Calculated properties

tetragonal cesium zinc iron oxide (Cs2ZnFeO4) [I-4] | r2SCAN+rVV10 | mean atomic volume: 17 Å^3/atom
tetragonal AgCl6Cs2I [I4/mmm] | r2SCAN+rVV10 | mean atomic volume: 32 Å^3/atom
Fe3As [Fm-3m] | r²SCAN (remark: the magnetic order is undecided) | largest atomic magnetic moment: 2.82 μB | μ_0M_s: 1.80 T | absolute spin polarisation at the Fermi level: 51 % | ferromagnetic stabilization energy relative to the lowest competing magnetic order: 0.0 meV per magnetic atom
monoclinic Ba2O6SbTl [C2/m] | r²SCAN | lowest optical phonon frequency at Γ: 45 cm⁻¹ | ω_max(Γ) without LO-TO splitting: 702 cm⁻¹